DFT results

crystal & space group & system & theory & remark & result \\
\hline
Ir3Cr & #221 & Ru on the Cr site (RuCr), 1-in-8 replacement & LDA & doubtful & total spin magnetic moment of the cell 9.068 μ_B \\
Bi2Sb2S3Te3 & - & neutral missing Bi atom (VBi) in a sheet, 20 atoms per supercell & PBEsol & doubtful & total spin magnetic moment of the cell 0.367 μ_B; highest spin magnetic moment among all atomic sites 0.062 μ_B \\
Ti2Pd2InSb & Fdd2 & neutral Ti-on-Pd antisite, 24-atom cell & RS-DDH & - & total spin magnetic moment of the cell 4 μ_B; highest spin magnetic moment among all atomic sites 1.042 μ_B \\
BiMnNa & #129 & As on the Bi site (AsBi), 1-in-8 replacement & PBEsol & - & total spin magnetic moment of the cell 0.000 μ_B; highest spin magnetic moment among all atomic sites 3.820 μ_B \\
CuCoCaGe2 & #119 & neutral Ge on the Co site (GeCo), 25 atoms per supercell & PBEsol & doubtful & total spin magnetic moment of the cell 1.55 μ_B \\
FrAgGeF6 & P312 & neutral Ag interstitial, 27-atom cell & r2SCAN & - & total spin magnetic moment of the cell 1 μ_B; highest spin magnetic moment among all atomic sites 0.295 μ_B \\
W2CuLaO8 & #2 & F on the O site (FO) (site 7 of 8), 1-in-16 replacement & r2SCAN & - & total spin magnetic moment of the cell 1 μ_B; highest spin magnetic moment among all atomic sites 0.384 μ_B \\
chalcopyrite cadmium silicon arsenide & - & Fe on the Si site (FeSi), doped with 10% iron & N12 & - & total spin magnetic moment of the cell 2 μ_B; highest spin magnetic moment among all atomic sites 1.961 μ_B \\
AlScN2 & #10 & neutral missing Sc atom (VSc) (site 1 of 2), 24 atoms per supercell & r2SCAN+D3(BJ)-ATM & doubtful: the moment doesn't fit the electron count, so bands are partly filled on this k-mesh & total spin magnetic moment of the cell 2.633 μ_B; highest spin magnetic moment among all atomic sites 0.407 μ_B \\
Ag3PdSc3O8 & #12 & neutral missing Ag atom (VAg) (site 2 of 2), 30 atoms per supercell & HLE16 & - & total spin magnetic moment of the cell 1 μ_B; highest spin magnetic moment among all atomic sites 0.129 μ_B \\
MoW4S7Se3 & #8 & neutral missing W atom (VW) (site 2 of 4), 30 atoms per supercell & rVV10 & doubtful & total spin magnetic moment of the cell 0.220 μ_B; highest spin magnetic moment among all atomic sites 0.034 μ_B \\
TiHf3S8 & #166 & Nb on the Hf site (NbHf), 1-in-12 replacement & rVV10 & doubtful & total spin magnetic moment of the cell 0.350 μ_B; highest spin magnetic moment among all atomic sites 0.078 μ_B \\